PBEsol gives Co3PtPd2 (C2/m) a bulk modulus of 229 GPa.

r2SCAN gives the (0001) facet of NbNi3 (R-3m, No. 166) (19.2 Å thin film) a mean nearest-neighbor separation of 2.511 Å, a slab thickness between the outermost nuclei of 17.19 Å and a minimum interatomic distance of 2.474 Å.

MACE-MPA-0 (machine-learned potential) predicts that a neutral Cu-on-Si antisite defect (3-fold site) in CaLa2Cu4Si4 (Immm, No. 71) (relative to the pure elements, supercell of 33 atoms) has a ΔE_f of 1.25 eV.

r2SCAN+D3(BJ) predicts that a sheet of VCl3 (C2/m) (1 layer) (remark: doubtful) has an E_f of -1.60 eV per atom.

r2SCAN gives MgY2N (P6_3/mmc, No. 194) a DOS within ~0.4 eV of E_F of 0.824 states/eV per atom.

r2SCAN gives the (11-20) facet of LiBC (P6_3/mmc, No. 194) (4.1 Å thin film) a theoretical energy gap of 0.50 eV.

PBEsol gives Eu4NiPtCu2Al8 (Cm, No. 8) a theoretical energy gap of 0.00 eV.

r2SCAN gives Zr on the Hf site in Hf4SiP (P4/mcc, No. 124) (1 of 16 replaced) a DOS within ~0.4 eV of E_F of 0.360 states/eV per atom.

HSE06 predicts that Li2CaY3S6 (C2/m) has a bulk modulus of 60 GPa.

HSEsol predicts that WPt6In (P4/mmm, No. 123) has a DOS within ~0.4 eV of E_F of 0.483 states/eV per atom.

SevenNet-0 (machine-learned potential) gives SnGeC4Si2 (I-4) a stiffness matrix element C44 of 148.1 GPa, an enthalpy of mixing ΔH_mix from the I-4 end members SnGe5Si2 and SnC5Si2 of -189.5 meV per atom, a Poisson's ratio (Voigt–Reuss–Hill average) of 0.271, an estimated Vickers hardness (empirical correlation) of 15.79 GPa, a speed of sound (longitudinal, polycrystalline) of 8.154 km s⁻¹ and a shear sound speed (polycrystalline) of 4.572 km s⁻¹.

HSE06 gives Ta2Nb2Se3S3 (Pm, No. 6) an E_f of -1.05 eV per atom.

r2SCAN gives Ga on the Ge site in NbNiGe (I4/mmm, No. 139) (1 of 10 replaced) a unit cell dimension a of 3.632 Å, a c lattice constant of 12.97 Å, a ⟨d_NN⟩ (dopant site, 9-fold coordination) of 2.553 Å and an atomic volume change ΔΩ/Ω_0 of 0.020 %.

r2SCAN predicts that N substituting for O (site 5 of 5) in Ba2NiTe4O10Cl2 (P-1) (1 in 20) has a unit cell dimension a of 5.445 Å, a unit cell dimension b of 7.829 Å, a c lattice constant of 9.075 Å, a ⟨d_NN⟩ (dopant site, 2-fold coordination) of 1.951 Å and an atomic volume change ΔΩ/Ω_0 of 0.147 %.

HSE06 gives Ta5Ru6Pt (C2/m, No. 12) a DOS within ~0.4 eV of E_F of 0.351 states/eV per atom.

HSE06 predicts that In3GaSbAs3 (Pm, No. 6) has a mean atomic volume of 30.0 Å³/atom.

PBEsol+U gives Mn2CuAs2O8 (P-1, No. 2) a largest single-site spin moment (m_max) of 4.616 μB.

PBEsol predicts that ZrNi5B2 (Immm, No. 71) has an E_f of -0.51 eV per atom.

rVV10+U predicts that a neutral O interstitial in Sc2PdCu (Fm-3m) (32-atom cell) has a DOS within ~0.4 eV of E_F of 0.779 states/eV per atom.

PBEsol gives Se on the Br site (5-fold site) in Rb2HfClBr5 (I4mm, No. 107) (1 of 20 replaced) a theoretical ε(lowest unoccupied) − ε(highest occupied) of 0.707 eV.

EV93 predicts that the (100) facet of CsRb2MgBr5 (Immm, No. 71) (5.2 Å thin film) has an E_vac − E_CBM of 1.69 eV.

r2SCAN gives the (100) facet of MgVGe (P4/nmm, No. 129) (3.8 Å thin film) a DOS within ~0.2 eV of E_F of 1.001 states/eV per atom.

PBEsol gives a neutral Al vacancy defect (site 1 of 3) in Sr2Pt3NiAl4 (P-4m2, No. 115) (30-site supercell) a DOS within ~0.4 eV of E_F of 0.509 states/eV per atom.

r2SCAN+SOC gives Au12Ag3Zn (P4/mmm, No. 123) a DOS within ~0.4 eV of E_F of 0.282 states/eV per atom.

r2SCAN predicts that As on the Te site (site 1 of 2) in CsLaTe2 (R3m, No. 160) (1 of 14 replaced) has a unit cell dimension a of 4.719 Å, a c lattice constant of 27.12 Å, a ⟨d_NN⟩ (dopant site, 3-fold coordination) of 3.005 Å and an atomic volume change ΔΩ/Ω_0 of -1.141 %.

HSEsol+SOC predicts that the (100) facet of HgS (P4_2/mnm, No. 136) (14.3 Å thin film) has a theoretical minimum direct band gap of 1.017 eV. Experiment gives bulk HgS (P3121) a band gap of 2.0 eV (red form).

PET-MAD-S 1.6 (machine-learned potential) gives a neutral N vacancy defect in Ta2NbV3N6 (P-6, No. 174) (relative to the pure elements, supercell of 36 atoms) a ΔE_f of 2.99 eV.

r2SCAN+rVV10 gives the (11-20) facet of Ca3N2 (P-3m1, No. 164) (5.8 Å thin film) a γ_surf of 1.40 J/m².

r2SCAN gives CoPd3PtNi4 (Fmm2, No. 42) a total magnetic moment per atom of 0.74 μB per atom.

LDA gives triclinic CaGe2O5 an E_f of -2.50 eV per atom.

r2SCAN+D3(BJ)-ATM gives Cd on the La site in Ba2LaTaO6 (R-3, No. 148) (1 of 4 replaced) a largest single-site spin moment (m_max) of 0.077 μB.

HSE06 gives Ti on the Y site in Y3InO6 (R-3, No. 148) (1 of 12 replaced) a unit cell dimension a of 9.442 Å, a c lattice constant of 10.99 Å, a ⟨d_NN⟩ (dopant site, 6-fold coordination) of 2.153 Å and an atomic volume change ΔΩ/Ω_0 of -1.715 %.